DFT results

crystal; space group; case; theory; remark; result
GaAl6P2As5; R3m; -; DFT (PBEsol); without LO-TO splitting; top zone-centre optical mode 440 cm-1
SnPb7Si4; P1; -; HLE17; -; electronic DOS in a window of about ±0.4 eV centered on the Fermi energy 0.390 states/eV per atom
ordered Ca2SnSe0.5S3.5; Pm; -; MACE-MPA-0 (machine-learned potential); without LO-TO splitting; top zone-centre optical mode 301 cm-1
SrSe4; Cmmm; -; r2SCAN+rVV10; -; electronic DOS in a window of about ±0.2 eV centered on the Fermi energy 0.498 states/eV per atom
MgSnTe2; R-3m; at a pressure of 1.5 GPa; HSE06 hybrid DFT; -; theoretical band gap 0.00 eV
CoGeN2; P6_3/mmc; -; WC; -; electronic DOS in a window of about ±0.2 eV centered on the Fermi energy 0.796 states/eV per atom
Sr2PdSe; R-3m; -; PBEsol on HSE06 bands+SOC; -; "electron mobility (directional average, 300 K) 267.0 cm²/(V s); electron mobility perpendicular to the c axis at room temperature 316.5 cm²/(V s); mobility of electrons parallel to the c axis at room temperature 167.8 cm²/(V s)"
delafossite PtCoO2; -; [1-100], [11-20] shear strain component = +3%; r2SCAN+SOC; -; "electronic DOS in a window of about ±0.2 eV centered on the Fermi energy 0.113 states/eV per atom; strain energy 3.078 meV/atom; σ_shear 3.266 GPa"
Sn2MnTe4; C2/m; -; DFT (PBEsol); -; B0 37 GPa
CsCl-type MnZn; -; constrained to the MnAl lattice; HSE06 hybrid DFT; -; magnetization M 2.04 μB per atom
C54-TiSi2; -; +2% (010) biaxial strain, out-of-plane dimension fixed; r2SCAN meta-GGA; -; "avg. NN distance rNN 2.575 Å; d_min(Ti–first shell) 2.594 Å; longest Ti–neighbour distance in the first coordination sphere 2.780 Å"
CaCuRuSi2; I-4m2; -; HSE06 hybrid DFT; -; B0 103 GPa